Calculated properties

compound; space group; case; theory; remark; result
α-Al2O3; R-3c; Ga on Al's site next to a vacancy of Al, charge -1, spin 1, about C1 symmetry, nucleus: O with 3 Al at 1.87 to 1.99 Å, with the most spin; HSE06 hybrid DFT; -; "¹⁷O A_iso -26.7 MHz; ¹⁷O dipolar hyperfine coupling T (A∥ = a_iso + 2T) -62.2 MHz; ¹⁷O NQCC -13.1 MHz; asymmetry parameter of the electric-field-gradient (EFG) tensor 0.21; Voronoi atomic spin population ρ 0.804 electrons; Ns↑ − Ns↓ in the atom's PAW sphere 0.013 electrons"
polar orthorhombic HfO2; Pca2_1; Sc_Hf center, charge +1, spin 1, about C1 symmetry, nucleus: O with 2 Hf at 2.03 to 2.13 Å and 1 Sc at 2.13 Å, 2.65 Å from the atom with the most spin; r2SCAN on HSE06 geometries; "a lower, rearranged state exists; the electron may be partly the host's own; in a test radical the isotropic part was over 25% off the all-electron value"; "¹⁷O A_iso -8.43 MHz; ¹⁷O dipolar hyperfine coupling T (A∥ = a_iso + 2T) -5.60 MHz"
monoclinic ZrO2; P2_1/c; C_O–Sr_Zr complex, charge +1, spin 1/2, on the O site with 3 Zr at a mean 2.09 Å, about C1 symmetry, nucleus: O with 1 C at 1.44 Å and 4 Zr at 2.24 to 2.71 Å, 1.44 Å from the atom with the most spin; HSE06 hybrid DFT; this charge is never the stable one; "¹⁷O A_iso -6.08 MHz; ¹⁷O dipolar hyperfine coupling T (A∥ = a_iso + 2T) -8.65 MHz; ¹⁷O NQCC -6.47 MHz; asymmetry parameter of the electric-field-gradient (EFG) tensor 0.37; Voronoi atomic spin population ρ 0.061 electrons; Ns↑ − Ns↓ in the atom's PAW sphere 0.001 electrons"
HfZrO4; Pc; Al_Hf–W_Hf complex, polar orthorhombic phase, Hf and Zr in alternate (001) planes, charge -1, spin 1, about C1 symmetry, nucleus: O with 1 W at 1.98 Å and 2 Zr at 2.03 to 2.12 Å, 1.98 Å from the atom with the most spin; DD-PBE0 on HSE06 geometries; -; "¹⁷O A_iso 1.39 MHz; ¹⁷O dipolar hyperfine coupling T (A∥ = a_iso + 2T) -2.75 MHz; ¹⁷O NQCC -2.42 MHz; Voronoi atomic spin population ρ 0.071 electrons"
rock-salt MgO; -; Tc_Mg center, charge +3, spin 1, about D4h symmetry, nucleus: O with 6 Mg at 2.04 to 2.14 Å, 4.67 Å from the atom with the most spin, mean of 8 alike; r2SCAN on HSE06 geometries; in a test radical the isotropic part was over 25% off the all-electron value; "¹⁷O A_iso -0.26 MHz; ¹⁷O dipolar hyperfine coupling T (A∥ = a_iso + 2T) -0.21 MHz"